r²SCAN run on tetragonal RuCuAl2 (P4/mmm) finished: electronic DOS in a window of about ±0.4 eV centered on the Fermi energy = 0.283 states/eV per atom
GGA-PBEsol run on dhcp Pd, neutral lattice vacancy (V_Pd) (site 1 of 2), supercell size: 36 atoms (remark: doubtful) finished: electronic DOS in a window of about ±0.4 eV centered on the Fermi energy = 1.612 states/eV per atom
r²SCAN run on hexagonal BaAlSi (P-6m2) finished: electronic DOS in a window of about ±0.4 eV centered on the Fermi energy = 0.478 states/eV per atom
r²SCAN run on monoclinic Zr2Ti2GaAl3 (P2/m) finished: electronic DOS in a window of about ±0.4 eV centered on the Fermi energy = 0.713 states/eV per atom, Ti4GaAl3–Zr4GaAl3 mixing energy (Pmmm endmembers as reference) = 39.20 meV per atom
GGA-PBE run on tetragonal Co2ZrSi2 (I4/mmm) finished: electronic DOS in a window of about ±0.4 eV centered on the Fermi energy = 0.568 states/eV per atom
GGA-PBEsol run on cubic TaRu3 (Pm-3m), Au-on-Ru substitution (Au_Ru), 1 of 24 replaced finished: electronic DOS in a window of about ±0.4 eV centered on the Fermi energy = 1.054 states/eV per atom
MS2 run on rock-salt TaC (Fm-3m), O substituting for C, 1 in 16 finished: electronic DOS in a window of about ±0.4 eV centered on the Fermi energy = 0.290 states/eV per atom
GGA-PBEsol run on orthorhombic WNb3 (Pmmm), biaxially strained by -0.8% in the (100) plane ({110} in cubic notation) finished: electronic DOS in a window of about ±0.4 eV centered on the Fermi energy = 0.981 states/eV per atom
LDA run on rhombohedral Si2CGe (R3m) finished: electronic DOS in a window of about ±0.4 eV centered on the Fermi energy = 0.201 states/eV per atom
SCAN run on B1 YS finished: electronic DOS in a window of about ±0.4 eV centered on the Fermi energy = 0.456 states/eV per atom
GGA-PBE run on Hf4ZrN5 (R-3m), neutral Hf vacancy (site 1 of 2), 30-atom cell finished: electronic DOS in a window of about ±0.4 eV centered on the Fermi energy = 0.257 states/eV per atom
LDA run on hexagonal NbW2SnS8 (P-6m2), Se-on-S substitution (Se_S) (site 2 of 4), 1 of 24 replaced finished: electronic DOS in a window of about ±0.4 eV centered on the Fermi energy = 0.255 states/eV per atom
GGA-PBE run on orthorhombic Hf2TiVO8 (Cmm2) (remark: doubtful) finished: electronic DOS in a window of about ±0.4 eV centered on the Fermi energy = 0.278 states/eV per atom, spin polarization near the Fermi level = 97.85 %
LDA run on trigonal Mo3VS6Te2 (P3m1), P-on-S substitution (P_S) (site 6 of 6), 1 of 18 replaced finished: electronic DOS in a window of about ±0.4 eV centered on the Fermi energy = 0.283 states/eV per atom, spin polarization near the Fermi level = -18.81 %, net spin magnetization integrated over the cell = 2.545 μB, largest atomic spin magnetic moment = 0.893 μB
GGA-PBE run on cubic Sn4As3P (Pm-3m), Sb-on-As substitution (Sb_As), 1 of 12 replaced finished: electronic DOS in a window of about ±0.4 eV centered on the Fermi energy = 0.351 states/eV per atom
r2SCAN+SOC run on hexagonal LuThAl6 (P-6m2), neutral N in an interstitial position (N_i), supercell size: 24 atoms finished: electronic DOS in a window of about ±0.4 eV centered on the Fermi energy = 0.363 states/eV per atom
GGA-PBEsol run on trigonal GaBNSb (P3m1), neutral Ga antisite on the Sb site (Ga_Sb), supercell size: 36 atoms finished: electronic DOS in a window of about ±0.4 eV centered on the Fermi energy = 0.126 states/eV per atom
GGA-PBEsol run on trigonal NbWSSe3 (P3m1), neutral Se vacancy (V_Se) (site 1 of 3), supercell size: 24 atoms (remark: doubtful) finished: electronic DOS in a window of about ±0.4 eV centered on the Fermi energy = 0.452 states/eV per atom
GGA-PBE run on cubic V6OsGe (Pm-3), As-on-Ge substitution (As_Ge), 1 of 4 replaced finished: electronic DOS in a window of about ±0.4 eV centered on the Fermi energy = 0.919 states/eV per atom
GGA-PBEsol run on VO2(R), F-on-O substitution (F_O), doped with 6.25% fluorine finished: electronic DOS in a window of about ±0.4 eV centered on the Fermi energy = 0.500 states/eV per atom, spin polarization near the Fermi level = 71.48 %, net spin magnetization integrated over the cell = 8.93 μB, largest atomic spin magnetic moment = 0.930 μB
PBE+D3(BJ) run on trigonal Ga3AlN3P (P3m1), Si-on-Ga substitution (Si_Ga) (site 1 of 3), doped with 16.7% silicon finished: electronic DOS in a window of about ±0.4 eV centered on the Fermi energy = 0.122 states/eV per atom
LAK run on orthorhombic Ta2WMoSe8 (Pmm2), neutral Ta vacancy (V_Ta) (site 2 of 2), supercell size: 24 atoms (remark: doubtful: the average over energy may be far from the value at the Fermi level itself, and can even change the other way) finished: electronic DOS in a window of about ±0.4 eV centered on the Fermi energy = 0.492 states/eV per atom
GGA-PBE run on trigonal Pt2Al3 (P-3m1) finished: electronic DOS in a window of about ±0.4 eV centered on the Fermi energy = 0.196 states/eV per atom
GGA-PBEsol run on orthorhombic HfW2TiO8 (Cmmm), F-on-O substitution (F_O) (next to 1 Hf and 2 W), 1 of 16 replaced finished: electronic DOS in a window of about ±0.4 eV centered on the Fermi energy = 0.379 states/eV per atom